Compound & System & Theory & Remark & Result \\
\hline
N on O's site near the interface of SiO2 on the polar faces of Al0.25Ga0.75N & 5.5 Å into the amorphous SiO2 from interface 2, the N face, (000-1), of Al0.25Ga0.75N against SiO2, at a site bonded to 2 Si & TASK & one site in one model; one charge is only metastable; not converged with the cell's size; an unsure charge correction; the same calculation in HSE06 missed its lab check & energy of the +3/+2 transition level relative to the valence-band edge of Al$_{0.25}$Ga$_{0.75}$N -0.40 eV \\
an N dangling bond (backed by three Al) with Se in place of the N near the interface of Al2O3 on Al0.25Ga0.75N(0001) & 1.3 Å into the Al0.25Ga0.75N from interface 2, the N face, (000-1), of Al0.25Ga0.75N against Al2O3 & HISS & one site in one model; a metastable level in HSE06; the carrier is trapped on other atoms nearby; the same calculation in HSE06 missed its lab check & energy of the +1/0 transition level relative to the valence-band edge of Al$_{0.25}$Ga$_{0.75}$N 1.14 eV \\
Mg_Ga substituent at a Ga dangling-bond site with three N back-bonds near the Si$_{3}$N$_{4}$/polar-Al$_{0.25}$Ga$_{0.75}$N interfaces & depth 0.6 Å in Al$_{0.25}$Ga$_{0.75}$N from interface 1 between metal-polar (0001) Al$_{0.25}$Ga$_{0.75}$N and Si$_{3}$N$_{4}$ & TASK & one site in one model; the defect moves or rebonds away from this site; the same calculation in HSE06 missed its lab check & energy of the 0/-2 transition level relative to the valence-band edge of Al$_{0.25}$Ga$_{0.75}$N 3.06 eV \\